Task: estimate the HSE06-D3(BJ)//r2SCAN+rVV10 with a CCSD(T) cluster correction result for the etch step (*O)3ZrF + HCl(g) → (*O)2ZrClF···*OH (HCl adding across the Zr-O back bond; Zr in place of the reacting Si atom) on (101) surface of α-cristobalite SiO2 with a single-silanol density of 4.9 nm⁻² (simulation box with 1.63 nm² in-plane area) (remark: not checked against measurements; a lower adsorbed state, with the proton already passed, may exist).
Answer: adsorption energy ΔE_ads of the unreacted species (more negative = more strongly bound) -0.48 eV

Q: What does ωB97M-V//PBE0-D3(BJ) give for the gas-phase reaction SnPh4 → SnPh3 + Ph (remark: not checked against measurements)?
A: The BDE at 298 K is 335.8 kJ/mol, the ΔG (298 K, 1 bar) is 278 kJ/mol, the ΔG (500 K, 1 bar) is 237 kJ/mol and the ΔG (700 K, 1 bar) is 195 kJ/mol.

Q: What does HSE06 on r2SCAN+rVV10 geometries give for Lu-substituted AlN in the layered hexagonal phase, kept flat, with Lu at 8.33% cation-site occupancy (pinned to the wurtzite polymorph's (0001) surface mesh, biaxial in-plane strain of -3%, cation disorder from a single Al44Lu4N48 SQS) (remark: this method missed its lab check)?
A: The theoretical energy gap (counting any defect levels) is 4.23 eV.

Task: estimate the rev-vdW-DF2 result for the reaction H2* → 2 H* on Ru(0001) precovered with 3.9 C2H5 per nm² (1.02 nm² cell) (remark: this method missed its lab check on clean surfaces' barriers; an adsorbed state may be short-lived).
Answer: transition-state energy relative to the adsorbed reactant 0.22 eV

Task: estimate the HSE06 on r2SCAN geometries result for the recoil ejection of N from the surface of uncovered AlN(10-10) substrate (nitrogen at the very top of the slab, attached through 3 N–Al bonds, recoiling perpendicularly outward, 0 K, 0.93 nm² cell) (remark: not checked against measurements).
Answer: energy to remove a neutral N atom to infinity without relaxation 8.84 eV

Q: What does ωB97X-D3(BJ) give for the product complex of the gas-phase ligand exchange IrF6 + SiCl4 → IrClF5 + SiCl3F (quartet)?
A: The entropy difference ΔS vs. free reactants (298 K, 1 bar) is -110.8 J/(mol K), the F–Cl bond length (additional bond between the reactants) is 4.04 Å, the Mayer bond order of the additional F–Cl bond between the two reactants is 0.15, the sum of Hirshfeld charges on the atoms of the first reactant is -0.19 e and the sum of atomic spin populations over the first reactant is 2.68.

Q: What does PBE0-D3(BJ) give for the gas-phase reaction Al(CH3)2Br → Al(CH2)Br + CH4?
A: The transition-state imaginary frequency, given as a positive number is 1256 1/cm, the TS C···H distance (bond cleavage) is 1.674 Å, the TS Al···C distance (bond cleavage) is 2.177 Å and the C-H bond length in the transition state (forming bond) is 1.334 Å.

Task: estimate the ωB97M-V//ωB97X-D3(BJ) result for gaseous TiCl4 (name: titanium tetrachloride) (remark: not checked against measurements; unsure, as CCSD(T) disagrees).
Answer: adiabatic electron affinity 3.11 eV and vertical detachment energy of the anion 3.56 eV

Task: estimate the rev-vdW-DF2 result for gaseous GaC5ClH12O, the monomer of Ga2(OtBu)2(Me)2Cl2 (from the crystal with space group P21/c, 2 formula units per primitive cell).
Answer: permanent electric dipole moment (μ) 1.41 D

Task: estimate the r2SCAN result for SiGe (F-43m) with In on 1.56% of the Ge sites (3.7×10²⁰ cm⁻³) (ordered alloy, periodic array of neutral dopants, at the undoped r2SCAN lattice, no spin-orbit coupling) (remark: not checked against measurements).
Answer: L-valley energy relative to the conduction band minimum in the undoped host 0.421 eV and change with doping in the height of the L valley above the conduction band edge -0.003 eV

Task: estimate the HSE06 on r2SCAN geometries result for a Ga atom (bonded to 4 O; 2.78 Å from the defect) at interstitial H (charge -1; as a hydroxyl; nearest metals Ga at 2.5 Å, Ga at 2.5 Å, Ga at 2.8 Å, Ga at 2.9 Å and In at 3.0 Å) in amorphous-phase InGaZnO4 (remark: such values missed their lab check; a learned potential made the glass; metals trap two of the electrons, and in HSE06 such forms are almost never as stable as charge +1; includes a lasting rearrangement of the glass).
Answer: ⁷¹Ga NMR quadrupolar coupling parameter C_Q 17.0 MHz

Q: What does ωB97M-V//ωB97X-D3(BJ) give for electron-impact cracking of SbH2(NCO) gas to SbH2⁺ + NCO + 2e⁻ (remark: not checked against measurements)?
A: The thermochemical threshold at 0 K is 11.77 eV.

Task: estimate the r2SCAN-D4//ωB97X-D3(BJ) result for gaseous Si(NC4H8) (name: (pyrrolidino)silicon) (remark: not checked against measurements).
Answer: first vertical ionization energy 6.50 eV and IE_ad 6.41 eV

Q: What does LAK on r2SCAN geometries give for an O atom (bonded to 4 Zn; 2.60 Å from the defect) at interstitial H (charge -1; as a hydroxyl; nearest metals Ga at 2.3 Å, Zn at 2.4 Å, Ga at 2.7 Å, Ga at 2.8 Å and Zn at 2.9 Å) in amorphous gallium zinc oxide with an atomic Ga:Zn ratio of 1:2 (remark: such values missed their lab check; a learned potential made the glass; metals trap two of the electrons, and in HSE06 such forms are almost never as stable as charge +1)?
A: The ¹⁷O quadrupolar coupling constant C_Q is 4.90 MHz.

Task: estimate the r2SCAN + SOC result for Al3 Ba3 Ga2 (space group P63/mmc) (r2SCAN-relaxed structure).
Answer: ballistic conductance per unit area across the (0001) plane 0.223 ×10¹⁵ S/m², ballistic conductance per unit area across the (10-10) plane 0.228 ×10¹⁵ S/m², ballistic conductance per unit area across the (11-20) plane 0.229 ×10¹⁵ S/m² and ballistic conductance per unit area across the (10-11) plane 0.237 ×10¹⁵ S/m²

Q: What does rev-vdW-DF2//r2SCAN+rVV10 give for the etch step (*Si)SiF3 + HF(g) → *SiH + SiF4(g) (HF breaking the last Si-Si back bond; once the site has reacted with 2 HF) on (100) surface of Si0.5Ge0.5 in the 2×1 reconstruction with one H at each end of every dimer (Si site with initial bond lengths Si–F 1.58, 1.59, 1.59 Å and Si–Si 2.33 Å, 2.33 Å bond cleaved, 1.22 nm² cell) (remark: r2SCAN+rVV10 missed its lab check on barriers; may include the relief of strain in an etched pit; one random arrangement of the alloy)?
A: The E_a,rev (from adsorbed products) is 2.67 eV.